Formula & Space group & Method & Result \\
\hline
Pd2Ag & I4/mmm & r²SCAN & absorptive part of the interband relative permittivity at 3 eV 9.8; absorptive part of the interband relative permittivity at 5 eV 4.8 \\
IrZn8 & I4/mmm & r²SCAN & product of resistivity and electron mean free path along the least favourable axis 11.1 ×10⁻¹⁶ Ω m² \\
Ca2Pd4CuGa3 & P-4m2 & r²SCAN & unscreened Drude plasma energy 4.75 eV; smallest principal Drude plasma energy ħω_p 4.68 eV; lowest plasmon frequency 10.74 eV; plasmonic quality factor −ε1/ε2 at 633 nm 0.92; solar absorptance at zero transmittance 31 %; light transmittance τv of a 10 nm layer 36 % \\
TlCuPaTe4 & P2_1/m & r²SCAN+rVV10 & average volume of thallium atoms by Bader partitioning 30.5 Å³; average volume of copper atoms by Bader partitioning 14.8 Å³; average volume of protactinium atoms by Bader partitioning 21.9 Å³; average volume of tellurium atoms by Bader partitioning 35.3 Å³ \\